DFT results

According to rev-vdW-DF2, cyclo[CH(SiI)CHCHCHCH] adsorbed on Mo/Si-terminated tetragonal MoSi2(110) (remark: some starts fell apart, so it may be short-lived) has a d(Si–C) in the adsorbate of 1.93 Å and a longest C-C bond length in the adsorbate of 1.55 Å.